First-principles data

Crystal & Symmetry & Case & Method & Remark & Relative energy vs. the sphalerite-type polymorph [meV atom⁻¹] \\
\hline
wurtzite cadmium(II) sulfide & P6_3mc, No. 186 & - & PBE+D3(BJ) & - & -1.02 \\
rock-salt InN & Fm-3m & started as Cmcm & PBE+D3 & doubtful: it includes the strain energy of another functional's geometry & 172.8 \\
cadmium(II) oxide & P6_3/mmc, No. 194 & - & r2SCAN+D4 & - & 311.3 \\
wurtzite gallium(III) phosphide & P6_3mc, No. 186 & - & RPBE+D3 & - & 8.65 \\
6H-carborundum & P6_3mc, No. 186 & initial space group P63mc, form 2 & revPBE & doubtful: it includes the strain energy of another functional's geometry & -0.51 \\
B1 beryllium telluride & - & - & LDA & doubtful: it includes the strain energy of another functional's geometry & 461.8 \\
wurtzite ZnSe & P63mc & - & PET-MAD-S 1.6 (machine-learned potential) & doubtful: it includes the strain energy of another functional's geometry & 6.62 \\
B1 aluminium nitride & - & - & WC & doubtful: it includes the strain energy of another functional's geometry & 85.61 \\
wurtzite AlSb & P63mc & - & PET-MAD-S 1.6 (machine-learned potential) & - & 6.08 \\
aluminium arsenide & Cmcm, No. 63 & - & PET-OMAD-S (machine-learned potential) & - & 201.3 \\
indium(III) antimonide-IV & Cmcm, No. 63 & - & PBEsol+D3(BJ) & doubtful: it includes the strain energy of another functional's geometry & -24.37 \\
B8 beryllium sulphide & - & - & GGA-PBE & - & 515.3 \\
rock-salt GaAs & Fm-3m & - & GGA-PBE & doubtful: it includes the strain energy of another functional's geometry & 326.2 \\
GeSi & P6_3/mmc, No. 194 & - & LDA (VWN) & doubtful: it includes the strain energy of another functional's geometry & 274.3 \\
aluminium phosphide & P6_3/mmc, No. 194 & - & SevenNet-l3i5 (machine-learned potential) & doubtful: it relaxed to a cell whose proportions differ from the given one's by over 8% & 242.1 \\